Simulation summary

r²SCAN+rVV10 predicts that Cs$_{2}$YUSe$_{4}$ (space group P2/m, #10) has an EFG tensor eigenvalue V$_{zz}$ for Y of 1.57 ×10²¹ V/m² and an Y-site field-gradient asymmetry parameter of 0.08.

r²SCAN gives Mo$_{5}$N$_{6}$ (space group P6$_{3}$/mcm, #193) an EFG tensor eigenvalue V$_{zz}$ for N of 1.13 ×10²¹ V/m², a N-site field-gradient asymmetry parameter of 0.38, a size of the N NMR quadrupolar coupling C$_{Q}$ of 0.559 MHz and a highest ν$_{NQR}$(N) of 0.473 MHz.

r²SCAN predicts that TiCu$_{4}$Au (space group F-43m, #216) has an EFG tensor eigenvalue V$_{zz}$ for Ti of 0.00 ×10²¹ V/m², an EFG tensor eigenvalue V$_{zz}$ for Cu of -4.95 ×10²¹ V/m², a Cu-site field-gradient asymmetry parameter of 0.00, a size of the Cu NMR quadrupolar coupling C$_{Q}$ of 26.3 MHz, a highest ν$_{NQR}$(Cu) of 13.2 MHz and an EFG tensor eigenvalue V$_{zz}$ for Au of 0.00 ×10²¹ V/m².

r²SCAN predicts that SrLaCuS$_{3}$ (space group Pnma, #62) has an EFG tensor eigenvalue V$_{zz}$ for Sr of -1.51 ×10²¹ V/m², a Sr-site field-gradient asymmetry parameter of 0.79, a size of the Sr NMR quadrupolar coupling C$_{Q}$ of 11.1 MHz, a highest ν$_{NQR}$(Sr) of 1.75 MHz, an EFG tensor eigenvalue V$_{zz}$ for La of -4.30 ×10²¹ V/m² and a La-site field-gradient asymmetry parameter of 0.13.

r²SCAN+rVV10 gives CaYAgTe$_{3}$ (space group C2/m, #12) an EFG tensor eigenvalue V$_{zz}$ for Y of 1.85 ×10²¹ V/m² and an Y-site field-gradient asymmetry parameter of 0.40.

r²SCAN predicts that Y$_{6}$MnSn$_{2}$S$_{14}$ (space group P3, #143) has an EFG tensor eigenvalue V$_{zz}$ for Mn of -0.25 ×10²¹ V/m², a Mn-site field-gradient asymmetry parameter of 0.00, a size of the Mn NMR quadrupolar coupling C$_{Q}$ of 2.00 MHz and a highest ν$_{NQR}$(Mn) of 0.600 MHz.

r²SCAN gives Ba$_{2}$ReH$_{7}$ (space group Fmm2, #42) an EFG tensor eigenvalue V$_{zz}$ for Ba of -7.44 ×10²¹ V/m², a Ba-site field-gradient asymmetry parameter of 0.06, a size of the Ba NMR quadrupolar coupling C$_{Q}$ of 42.4 MHz, a highest ν$_{NQR}$(Ba) of 21.2 MHz, an EFG tensor eigenvalue V$_{zz}$ for Re of -7.69 ×10²¹ V/m² and a Re-site field-gradient asymmetry parameter of 0.28.

r²SCAN+U gives Ba$_{2}$MnF$_{6}$ (space group I4/mmm, #139) an EFG tensor eigenvalue V$_{zz}$ for Ba of 3.06 ×10²¹ V/m², a Ba-site field-gradient asymmetry parameter of 0.00, a size of the Ba NMR quadrupolar coupling C$_{Q}$ of 17.5 MHz, a highest ν$_{NQR}$(Ba) of 8.73 MHz, an EFG tensor eigenvalue V$_{zz}$ for Mn of -3.07 ×10²¹ V/m² and a Mn-site field-gradient asymmetry parameter of 0.00.

r²SCAN+rVV10 gives RbAuTe (space group P6$_{3}$/mmc, #194) an EFG tensor eigenvalue V$_{zz}$ for Rb of -1.85 ×10²¹ V/m², a Rb-site field-gradient asymmetry parameter of 0.00, a size of the Rb NMR quadrupolar coupling C$_{Q}$ of 5.97 MHz, a highest ν$_{NQR}$(Rb) of 2.99 MHz, an EFG tensor eigenvalue V$_{zz}$ for Te of -40.6 ×10²¹ V/m² and a Te-site field-gradient asymmetry parameter of 0.00.

r²SCAN gives Pd3InSn2 (space group P21/m) an EFG tensor eigenvalue V$_{zz}$ for In of 8.82 ×10²¹ V/m², an In-site field-gradient asymmetry parameter of 0.21, a size of the In NMR quadrupolar coupling C$_{Q}$ of 165 MHz and a highest ν$_{NQR}$(In) of 27.4 MHz.

r²SCAN predicts that Sr$_{5}$(BO$_{3}$)$_{3}$Br (space group C222$_{1}$, #20) has an EFG tensor eigenvalue V$_{zz}$ for Br of -4.06 ×10²¹ V/m², a Br-site field-gradient asymmetry parameter of 0.03, a size of the Br NMR quadrupolar coupling C$_{Q}$ of 30.3 MHz and a highest ν$_{NQR}$(Br) of 15.2 MHz.

r²SCAN predicts that HfIrAl$_{5}$ (space group P4/mmm, #123) has an EFG tensor eigenvalue V$_{zz}$ for Hf of -5.44 ×10²¹ V/m², a Hf-site field-gradient asymmetry parameter of 0.00, a size of the Hf NMR quadrupolar coupling C$_{Q}$ of 443 MHz and a highest ν$_{NQR}$(Hf) of 95.0 MHz.

r²SCAN predicts that KSrAsO$_{4}$·8H$_{2}$O (space group I4$_{1}$md, #109) has an EFG tensor eigenvalue V$_{zz}$ for K of 1.04 ×10²¹ V/m², a K-site field-gradient asymmetry parameter of 0.52, a size of the K NMR quadrupolar coupling C$_{Q}$ of 1.52 MHz, a highest ν$_{NQR}$(K) of 0.793 MHz, an EFG tensor eigenvalue V$_{zz}$ for Sr of -3.68 ×10²¹ V/m² and a Sr-site field-gradient asymmetry parameter of 0.95.

r²SCAN+rVV10 predicts that CsEuBrCl$_{2}$ (space group P4/mbm, #127) has an EFG tensor eigenvalue V$_{zz}$ for Cs of 5.28 ×10²¹ V/m², a Cs-site field-gradient asymmetry parameter of 0.62, a size of the Cs NMR quadrupolar coupling C$_{Q}$ of 0.438 MHz, a highest ν$_{NQR}$(Cs) of 0.090 MHz, an EFG tensor eigenvalue V$_{zz}$ for Eu of 7.10 ×10²¹ V/m² and a Eu-site field-gradient asymmetry parameter of 0.00.

r²SCAN gives MgSnTeO$_{6}$ (space group P-31c, #163) an EFG tensor eigenvalue V$_{zz}$ for Te of 0.87 ×10²¹ V/m², a Te-site field-gradient asymmetry parameter of 0.00, an EFG tensor eigenvalue V$_{zz}$ for O of 13.1 ×10²¹ V/m², an O-site field-gradient asymmetry parameter of 0.69, a size of the O NMR quadrupolar coupling C$_{Q}$ of 8.14 MHz and a highest ν$_{NQR}$(O) of 2.26 MHz.

r²SCAN gives Rh$_{4}$Sb (space group I4/m, #87) an EFG tensor eigenvalue V$_{zz}$ for Rh of -3.46 ×10²¹ V/m², a Rh-site field-gradient asymmetry parameter of 0.15, an EFG tensor eigenvalue V$_{zz}$ for Sb of 5.03 ×10²¹ V/m², a Sb-site field-gradient asymmetry parameter of 0.00, a size of the Sb NMR quadrupolar coupling C$_{Q}$ of 66.1 MHz and a highest ν$_{NQR}$(Sb) of 19.8 MHz.

r²SCAN gives La5ZnSi3 (space group P-62m) an EFG tensor eigenvalue V$_{zz}$ for Zn of -6.45 ×10²¹ V/m², a Zn-site field-gradient asymmetry parameter of 0.00, a size of the Zn NMR quadrupolar coupling C$_{Q}$ of 19.0 MHz and a highest ν$_{NQR}$(Zn) of 5.71 MHz.

r²SCAN gives Sc$_{2}$ZrFe$_{4}$Si$_{4}$ (space group Immm, #71) an EFG tensor eigenvalue V$_{zz}$ for Sc of -1.33 ×10²¹ V/m², a Sc-site field-gradient asymmetry parameter of 0.71, a size of the Sc NMR quadrupolar coupling C$_{Q}$ of 7.09 MHz, a highest ν$_{NQR}$(Sc) of 1.44 MHz, an EFG tensor eigenvalue V$_{zz}$ for Zr of -2.66 ×10²¹ V/m² and a Zr-site field-gradient asymmetry parameter of 0.49.

r²SCAN gives YbYAl$_{6}$(BO$_{3}$)$_{8}$ (space group R32, #155) an EFG tensor eigenvalue V$_{zz}$ for Y of -4.31 ×10²¹ V/m² and an Y-site field-gradient asymmetry parameter of 0.07.

r²SCAN predicts that AgScTe$_{2}$O$_{8}$ (space group Cmmm, #65) has an EFG tensor eigenvalue V$_{zz}$ for Te of -21.5 ×10²¹ V/m² and a Te-site field-gradient asymmetry parameter of 0.56.

r²SCAN+rVV10 predicts that CsAuSe$_{4}$ (space group Cmcm, #63) has an EFG tensor eigenvalue V$_{zz}$ for Cs of -9.74 ×10²¹ V/m², a Cs-site field-gradient asymmetry parameter of 0.12, a size of the Cs NMR quadrupolar coupling C$_{Q}$ of 0.807 MHz, a highest ν$_{NQR}$(Cs) of 0.173 MHz, an EFG tensor eigenvalue V$_{zz}$ for Se of -50.0 ×10²¹ V/m² and a Se-site field-gradient asymmetry parameter of 0.77.

r²SCAN+rVV10 predicts that uranium oxytribromide (UOBr$_{3}$) (space group P4$_{2}$/mnm, #136) has an EFG tensor eigenvalue V$_{zz}$ for O of 2.43 ×10²¹ V/m², an O-site field-gradient asymmetry parameter of 0.08, a size of the O NMR quadrupolar coupling C$_{Q}$ of 1.50 MHz and a highest ν$_{NQR}$(O) of 0.450 MHz.

r²SCAN predicts that Rh$_{2}$PdSn$_{4}$ (space group C2/m, #12) has an EFG tensor eigenvalue V$_{zz}$ for Rh of 4.77 ×10²¹ V/m², a Rh-site field-gradient asymmetry parameter of 0.51, an EFG tensor eigenvalue V$_{zz}$ for Pd of -7.13 ×10²¹ V/m², a Pd-site field-gradient asymmetry parameter of 0.59, a size of the Pd NMR quadrupolar coupling C$_{Q}$ of 114 MHz and a highest ν$_{NQR}$(Pd) of 32.2 MHz.

r²SCAN+rVV10 predicts that C4H16As2N2O8 (space group P21/c) has an EFG tensor eigenvalue V$_{zz}$ for As of -8.77 ×10²¹ V/m², an As-site field-gradient asymmetry parameter of 0.88, a size of the As NMR quadrupolar coupling C$_{Q}$ of 65.9 MHz, a highest ν$_{NQR}$(As) of 37.0 MHz, an EFG tensor eigenvalue V$_{zz}$ for N of -3.21 ×10²¹ V/m² and a N-site field-gradient asymmetry parameter of 0.85.